Simulation summary

We ran r2SCAN on an O atom (bonded to 2 In and 1 Ga; 3.46 Å from the defect) at interstitial H (charge +1; as a hydroxyl; nearest metals Zn at 2.5 Å, Ga at 2.6 Å, In at 2.6 Å, In at 2.7 Å and In at 2.7 Å) in amorphous In-Ga-Zn oxide (In:Ga:Zn = 2:3:1) (remark: not checked against measurements; a learned potential made the glass; without the cell's charged background, about 0.2 eV higher per unit of positive charge; with the core hole its sign may differ) and found that its initial-state O 1s core-level shift (CLS) from the mean O binding energy in the defect-free film is 0.11 eV and its initial-state O 1s core-level binding energy shift relative to the same atom in the defect-free structure is 0.10 eV.